Task: estimate the PBEsol result for substitutional S on the Al site at the Σ3 (112)[1-10] symmetric tilt grain boundary of CsCl-type RhAl (one solute atom per 0.87 nm²) (remark: not checked against measurements).
Answer: lowest segregation energy, referenced to a substitutional site in bulk RhAl (negative values favour segregation) -1.15 eV